* Ge2Sn2S3Se [Pm]: DFT-PBEsol mean nearest-neighbour (NN) distance of germanium for a coordination number of 6 2.749 Å
* Ca2SnGeCl8 [P-1]: r2SCAN+rVV10 mean nearest-neighbour (NN) distance of germanium for a coordination number of 6 2.695 Å
* Ge$_{3}$O$_{8}$Ti [C222, No. 21]: DFT (r2SCAN) mean nearest-neighbour (NN) distance of germanium for a coordination number of 6 1.895 Å